HSE06 run on ZnInMg2Sr (space group I4mm) finished: calculated E_g = 0.00 eV
HSE06 run on Cd4HgSe5 (space group R3m) finished: calculated E_g = 0.97 eV